Calculations on CaCoSn (P4/nmm) with MACE-MPA-0 (machine-learned potential) yield a shear modulus (Hill average) of 25.22 GPa, a Young's modulus (Hill average) of 63.70 GPa, an elastic constant C11 of 88.13 GPa, an elastic constant C12 of 24.79 GPa, an elastic constant C13 of 26.52 GPa and an elastic constant C33 of 72.48 GPa. With MS-B86bl, we obtain for SrCu3Ag2 (Imm2) a formation energy of 0.06 eV per atom. With DFT (r2SCAN), we obtain for V4C2SSe (P-6m2) a formation energy of -0.78 eV per atom. Calculations on ZrSnO4 (P2_12_12_1) with DFT (PBEsol) yield a static dielectric constant of 20.3. Calculations on Cu2VTeS3 (Cm) with HSE06+D3(BJ) yield a calculated band gap of 0.00 eV. With HSE12+SOC, we obtain for Ba4SnP (P4/mmm) a density of states within about 0.2 eV of the Fermi level of 0.463 states/eV per atom. With DFT (r2SCAN), we obtain for Al8PAs7 (R3m) (remark: without LO-TO splitting) a highest zone-center phonon of 449 cm⁻¹. Calculations on ScAlPAs (Cm) with DFT (PBEsol) yield a bulk modulus of 69 GPa. With DFT (PBEsol), we obtain for KNa3Pt2H4 (P-4m2) (remark: doubtful) a static dielectric constant of 8.9. Calculations on Mo2IrRh (P4/mmm) with RPA@r2SCAN yield an energy of mixing from MoIr and MoRh in the P4/mmm structure of -10.56 meV/atom. With DFT (PBEsol), we obtain for SrCa2PbTe4 (P2/m) a volume of 33.1 Å³ per atom. With OFR2, we obtain for V3Ta2MoC6 (P4mm) a density of states within about 0.4 eV of the Fermi level of 0.497 states/eV per atom. With PET-OMat-S (machine-learned potential), we obtain for BeHg4Te5 (I-4) an elastic constant C44 of 23.13 GPa, a highest zone-centre vibration of the computed cell of 395.4 cm⁻¹, a Poisson's ratio (Hill average) of 0.303, a longitudinal speed of sound in a polycrystal of 2.831 km/s, a transverse speed of sound in a polycrystal of 1.504 km/s and an elastic Debye temperature of 155.3 K. Calculations on ZnPbBiSb (Cc) with SG4 yield a formation energy of 0.20 eV per atom. Calculations on Mg2Zn5S7 (R3m) with MACE-MPA-0 (machine-learned potential) yield an elastic constant C44 of 21.26 GPa, a Poisson's ratio (Hill average) of 0.324, a longitudinal speed of sound in a polycrystal of 5.455 km/s, a transverse speed of sound in a polycrystal of 2.781 km/s and an elastic Debye temperature of 335.9 K. Calculations on Ga5P2As3 (I-4m2) with DFT (PBEsol) yield a volume of 21.6 Å³ per atom. Calculations on GeSi7 (Pmm2) (+1% uniaxial strain along [001]) with M06-2X yield a calculated band gap of 2.96 eV. Calculations on half-Heusler TiPtGe (+0.75% uniaxial strain along [110]) with WC yield a volume of 17.4 Å³ per atom. Calculations on CsNO2 (Imm2) with DFT (PBEsol) (remark: without LO-TO splitting) yield a highest zone-center phonon of 1318 cm⁻¹. Calculations on LuTaO4 (P2/c) (+1.6% uniaxial strain along [010]) with hybrid DFT (HSE06) (remark: without LO-TO splitting) yield a highest zone-center phonon of 829 cm⁻¹. Calculations on La2PdSi3 (Pmm2) (+1% biaxial strain in the (001) plane) with DFT (r2SCAN) yield a lattice constant a of 4.254 Å, a lattice constant b of 4.396 Å, a lattice constant c of 7.170 Å, a density of 5.801 g/cm³, a mean distance to the nearest neighbour of 2.673 Å and a shortest distance from Pd to its first shell of neighbours of 2.397 Å. Calculations on InAl4PAs4 (R3m) (+1.5% uniaxial strain along [0001]) with hybrid DFT (HSE06) yield a calculated smallest direct gap of 1.755 eV. Calculations on zinc-blende MgSe (F-43m) with PBEsol0 yield a calculated band gap of 4.16 eV. Experiment gives MgSe (F-43m) a band gap of 4.05 eV (zinc blende, 300 K). With hybrid DFT (HSE06), we obtain for ZnIn4N4S (R3m) (+2% biaxial strain in the (0001) plane) a calculated smallest direct gap of 0.416 eV.